DFT-r2SCAN run on BePd on 6H-SiC(0001) finished: interface energy per unit area = 1.63 J m⁻²